DFT results

## LaMn2Al2C [P4/mmm], neutral C antisite on the Al site (C_Al), 24-site supercell
PBEsol+DMFT results
largest paramagnetic-state d-shell local moment at long times: 0.944 μ_B
max. instantaneous d moment: 2.137 μ_B

## Ca2Mg3Y [P4/mmm]
PET-OMat-S (machine-learned potential) results
bulk modulus: 28 GPa

## LiTaCoGa [F-43m], Mo substituting for Ta, 1 in 8
DFT (PBEsol) results
substitution energy E_sub: 1.43 eV

## Ta2NbWC4 [P4mm]
v2-sregTM results
mean density of states in a window of roughly ±0.2 eV centred on EF: 0.353 states/eV per atom

## alpha-NaVO3 (110) surface, thickness t = 13.8 Å
HISS results
ionization energy: 8.78 eV

## Ir6Zn5Ge [Cmmm]
DFT (PBEsol) results
mean density of states in a window of roughly ±0.4 eV centred on EF: 0.503 states/eV per atom
polycrystalline shear modulus in the Voigt-Reuss-Hill approximation: 98.66 GPa
Young's modulus (Voigt–Reuss–Hill average): 260.5 GPa
Poisson's ratio from the Hill-averaged bulk and shear moduli: 0.320
longitudinal acoustic velocity (polycrystalline average): 4.828 km/s
transverse elastic wave velocity in the polycrystal: 2.484 km/s

## CrBr2 (001) surface [P42/mnm], thickness t = 3.7 Å
HISS results
ionization energy: 7.40 eV

## TiRu2IrCo4 [C2/m]
SOGGA results
mean density of states in a window of roughly ±0.4 eV centred on EF: 1.286 states/eV per atom

## Ca2GeP2 [Cmc21]
hybrid DFT (HSE06) results
CBM effective mass: 0.30 m0

## Nb2RuSi2 [C2/m], neutral H interstitial (H_i), 30-atom cell, chemical potentials of the pure elements
r²SCAN+rVV10 results
formation energy E_f: -0.36 eV

## HfNH (110) surface [F-43m], thickness t = 8.7 Å
hybrid DFT (HSE06) results
surface energy: 1.56 J/m²

## MgFe6Ge6 [P6/mmm], neutral missing Ge atom (V_Ge) (site 2 of 3), 39-atom cell, chemical potentials of the pure elements
DFT (r2SCAN) results
formation energy E_f: 1.47 eV

## Ta2TiSiC4 [P3m1], W dopant on a Ta site (W_Ta) (site 1 of 2), 1/8 substitution
AM05 results
mean density of states in a window of roughly ±0.4 eV centred on EF: 0.427 states/eV per atom

## Zr2Ta6Rh [Immm]
PET-OMat-S (machine-learned potential) results
polycrystalline shear modulus in the Voigt-Reuss-Hill approximation: 30.59 GPa
Young's modulus (Voigt–Reuss–Hill average): 86.22 GPa
highest phonon frequency at q = 0 for the cell used in the calculation: 176.8 cm⁻¹
alloy formation enthalpy from the I4/mmm parent compounds Zr8Rh and Ta8Rh: 103.1 meV/atom
Poisson's ratio from the Hill-averaged bulk and shear moduli: 0.409
longitudinal acoustic velocity (polycrystalline average): 3.829 km/s

## Ca3PdIn3Sn2 (10-10) surface [P-62m], thickness t = 13.1 Å
DFT (PBEsol) results
remark: doubtful
mean density of states in a window of roughly ±0.2 eV centred on EF: 0.512 states/eV per atom

## ZrMoSi [Pnma], (001) surface, 16.3 Å film
DFT (LDA) results
remark: doubtful: it includes the strain energy of another functional's geometry
surface energy: 2.68 J/m²

## Fe2CoNi3 (11-20) surface [P-3m1], thickness t = 4.9 Å
DFT (PBEsol) results
total magnetic moment per atom: 1.58 μB/atom

## Hf3Ir5B2 [P4/mbm], Pd dopant on an Ir site (Pd_Ir) (12-fold site), dopant: Pd, 10%
v2-sregTM results
mean density of states in a window of roughly ±0.4 eV centred on EF: 0.382 states/eV per atom

## ordered Hg0.2Zn0.8Te (100) surface [Imm2], thickness t = 8.7 Å
SG4 results
electron affinity: 3.57 eV

## ordered In0.4Al0.6P0.6Sb0.4 (11-20) surface [R3m], thickness t = 6.2 Å
DFT (PBEsol) results
surface energy: 0.61 J/m²

## ordered Ta1.5Nb2.5C3Si [P3m1]
PET-OMAD-S (machine-learned potential) results
formation energy from the elements: -0.65 eV per atom

## SrAgIn (10-10) surface [P-62m], thickness t = 6.7 Å
vdW-DF-cx results
calculated band gap: 0.00 eV

## ZnSb2 [P43212], Al substituting for Zn, 1 in 8
DFT (r2SCAN) results
substitution energy E_sub: 0.56 eV

## ScAuZn [P-62m]
DFT (PBEsol) results
mean density of states in a window of roughly ±0.4 eV centred on EF: 0.639 states/eV per atom